Simulation summary

1. [CuF(H2O)5]+ (solvent: water), octahedral, S = 1/2: B3LYP-D4/C-PCM with no outer waters Cu–F bond length 1.868 Å, distance from Cu to the nearest coordinated water oxygen 2.019 Å, maximum Cu–O(water) bond length 2.341 Å